As measured, Mg2GeO4 (spinel, Fd-3m) has an optical gap of 5.1 eV (film, spectroscopic ellipsometry). HSE06 predicts that spinel Mg2GeO4 has a computed band gap of 5.28 eV.
r²SCAN predicts that ZrTaNi2Si2 (P-62m) has a computed band gap of 0.00 eV.
PBE predicts that LaCsO2 (P63/mmc) has a computed band gap of 2.95 eV.
r²SCAN predicts that AlInTe3 (Cm) has a computed band gap of 0.93 eV.